Computed values

Q: What does vdW-DF3-opt2 give for RbTlTaSBr5 (Imm2)?
A: The computed E_gap is 1.57 eV.

Q: What does DFT-r2SCAN give for Mo substituting for Mn in TaMnCo2 (Fm-3m) (1 in 8)?
A: The D(E) averaged from about 0.4 eV below to about 0.4 eV above EF is 0.438 states/eV per atom, the spin polarization near EF is 69.94 %, the M_tot per cell is 46.64 μ_B and the largest single-site spin moment (m_max) is 3.700 μ_B.

Task: estimate the DFT-r2SCAN result for the (100) surface of Mg2CdZn2Se5 (Imm2) (4.1 Å film).
Answer: computed E_gap 3.04 eV

Q: What does MACE-MPA-0+D3(BJ) (machine-learned potential) give for the point defect Cl_{i}^× in InSbCl6 (P312, trigonal) (24-atom supercell, referenced to the pure elements)?
A: The energy of formation is 0.10 eV.

Q: What does DFT-HSE06 give for NaLi3N12 (C2/m, monoclinic) (remark: doubtful: it includes the strain energy of another functional's geometry)?
A: The formation energy referenced to the C2/m phases of LiN3 and NaN3 is 11.87 meV atom⁻¹.

Q: What does DFT-PBEsol give for BeZnTe2 (Pmc21, orthorhombic)?
A: The hole effective mass (harmonic mean over directions) is 0.321 m0, the Voigt–Reuss–Hill shear modulus is 30.59 GPa, the E_VRH is 77.42 GPa, the polycrystalline Poisson's ratio ν (Hill average) is 0.266, the polycrystalline longitudinal sound velocity is 4.175 km/s and the vt (polycrystal) is 2.358 km/s.

Task: estimate the SCAN result for the point defect I_{Br} in a sheet of C3NH5Br (25% I doping) (remark: doubtful).
Answer: CBM depth below vacuum 2.92 eV

Q: What does optB88-vdW give for the point defect Ge_{Se} (site 1 of 4) in 4H(a)-tantalum diselenide (1/24 substitution) (remark: doubtful: it includes the strain energy of another functional's geometry)?
A: The substitution energy E_sub is 2.60 eV.

Q: What does HSE12s give for the Ba8Ca(100) surface (I4/mmm, tetragonal) (12.8 Å thick layer)?
A: The E_vac − EF is 2.33 eV.

Task: estimate the DFT-PBEsol result for the MgY2(001) surface (Cmcm, orthorhombic) (5.4 Å thick layer).
Answer: E_vac − EF 3.29 eV

Task: estimate the PBEsol+DMFT result for the (001) surface of Hf2Mo2C3 (C2/m) (10.4 Å film).
Answer: largest persistent d-electron local moment in the paramagnet 0.253 μ_B, largest unscreened (instantaneous) d-shell local moment 1.764 μ_B and ratio of the quasiparticle effective mass to the band mass 1.127

Task: estimate the TASK result for the (100) surface of GaAlAsSb (Pmm2) (18.8 Å film).
Answer: CBM depth below vacuum 3.59 eV

Q: What does GAM give for Fe substituting for Zn in Zn2InPN4 (Pmn21) (1 in 8)?
A: The M_tot per cell is 4.031 μ_B and the largest single-site spin moment (m_max) is 3.433 μ_B.

Q: What does DFT-PBEsol give for FeIn3 (P42/mnm, tetragonal)?
A: The volume per atom is 20.3 Å^3/atom.

Q: What does r2SCAN+D3(BJ) give for a neutral Hf vacancy (next to 3 S and 3 Se) in Hf2VS3Se3 (P1) (36-atom cell)?
A: The D(E) averaged from about 0.4 eV below to about 0.4 eV above EF is 0.264 states/eV per atom, the M_tot per cell is 0.001 μ_B and the largest single-site spin moment (m_max) is 0.163 μ_B.

Task: estimate the DFT-PBEsol result for the Pd2Au6Al(110) surface (C2/m, monoclinic) (8.7 Å thick layer).
Answer: E_vac − EF 4.89 eV

Q: What does vdW-DF2 give for the point defect Li_{Ag} in La2NiAgZn (P21/m, monoclinic) (12.5% Li doping)?
A: The D(E) averaged from about 0.4 eV below to about 0.4 eV above EF is 0.831 states/eV per atom.

Q: What does DFT-HSE06 give for Sn substituting for Zn in Mg6ZnAl (C2/m) (1 in 4)?
A: The D(E) averaged from about 0.4 eV below to about 0.4 eV above EF is 0.325 states/eV per atom.

Q: What does DFT-PBEsol give for BaMnFeAs2 (I-4m2, tetragonal) (remark: doubtful)?
A: The D(E) averaged from about 0.4 eV below to about 0.4 eV above EF is 0.773 states/eV per atom, the spin polarization near EF is 16.67 % and the largest single-site spin moment (m_max) is 2.742 μ_B.

Q: What does TM give for the (001) surface of monoclinic NiCo2Se4 (C2/m) (15.8 Å film) (remark: doubtful: it includes the strain energy of another functional's geometry)?
A: The γ_surf is 1.41 J/m^2.

Task: estimate the MACE-MPA-0 (machine-learned potential) result for the point defect C_{N} (site 2 of 5) in Ga2Al4N5As (Cm, monoclinic) (1/10 substitution).
Answer: substitution energy E_sub 2.72 eV

Task: estimate the SCAN+rVV10 result for the point defect V_{Sc}^× in YSc2RhAl3Si2 (Amm2, orthorhombic) (supercell size: 36 atoms).
Answer: D(E) averaged from about 0.4 eV below to about 0.4 eV above EF 0.290 states/eV per atom

Q: What does DFT-r2SCAN give for a neutral Cu-on-Sc antisite (12-fold site) in Sc2Cu2Si3 (P21/m) (28-atom cell, from the pure elements)?
A: The energy of formation is 3.07 eV.

Q: What does DFT-HSE06 give for Au6In3Sb2 (P21/c) (remark: doubtful: it includes the strain energy of another functional's geometry)?
A: The formation energy is -0.08 eV atom⁻¹.

Q: What does DFT-PBEsol give for the point defect V_{Mn}^× (6-fold site) in cubic quadruple perovskite CaMn7O12 (40-atom supercell, referenced to the pure elements) (remark: not the ground state)?
A: The energy of formation is 2.61 eV.

Q: What does DFT-r2SCAN give for the point defect Sn_{Sb} in YCd2SbO6 (R3, rhombohedral) (1/4 substitution)?
A: The length of lattice vector a is 5.601 Å, the unit-cell parameter c is 14.65 Å, the mean distance between the dopant and its 6 nearest neighbours is 2.067 Å and the ΔV/V (per-atom volumes) is 0.767 %.

Q: What does optPBE-vdW give for the point defect Re_{In} in indium bismuthide (InBi) (P4/nmm, tetragonal) (25% Re doping)?
A: The D(E) averaged from about 0.4 eV below to about 0.4 eV above EF is 0.616 states/eV per atom.

Q: What does DFT-PBEsol give for MoPt6Ni5 (Cmmm, orthorhombic)?
A: The length of lattice vector a is 3.798 Å, the lattice constant b is 11.37 Å and the unit-cell parameter c is 7.320 Å.

Task: estimate the rVV10 result for a 2D sheet of WMo3Se4Te4 (Cm, monoclinic) (3-layer).
Answer: cleavage energy 0.54 J/m^2

Q: What does vdW-DF2 give for the (001) surface of IrPd8 (I4/mmm) (5.8 Å film)?
A: The E_vac − EF is 5.55 eV.

Q: What does DFT-r2SCAN give for the point defect V_{Ba}^× (site 1 of 2) in Ba6RhPd (C2/m, monoclinic) (supercell size: 32 atoms)?
A: The average outward displacement of the defect's nearest neighbors is 0.323 Å and the maximum atomic displacement in the host lattice is 0.446 Å.

Task: estimate the HISS result for the Ca2Au6Sb(10-10) surface (P-3m1, trigonal) (22.0 Å thick layer).
Answer: D(E) averaged from about 0.2 eV below to about 0.2 eV above EF 0.269 states/eV per atom